{"compound": "Mg3CdTe4", "space_group": "P-43m, no. 215", "system": "substitutional Cl impurity at the Te site (ClTe), ordered phase of the alloy", "method": "r2SCAN+rVV10", "remark": "this charge state isn't settled", "Bader charge on Cl for defect charge state q = +1 [e]": -0.94, "Bader charge on Cl for defect charge state q = -1 [e]": -0.97}